Computed values

HSE06 gives C_O-Cl_O in monoclinic ZrO2 (space group P21/c) (charge -2, spin 1/2, on the O site with 4 Zr at a mean 2.21 Å and the O site with 3 Zr at a mean 2.09 Å, about C1 symmetry, nucleus: Zr with 7 O at 2.06 to 2.28 Å, 3.11 Å from the atom with the most spin) (remark: not checked against measurements; the sign means little, as η is near 1) a ⁹¹Zr quadrupole coupling constant CQ of 7.17 MHz and a quadrupolar asymmetry parameter ηQ of 0.98.